## substitutional vanadium on an tantalum site in a-Cu50Ta50, avg. over sites
RPBE on r2SCAN geometries results
remark: not checked against measurements; a learned potential made the glass; only 2 sites gave a value
formation energy of the substitutional atom, bulk V and Ta references: 0.11 eV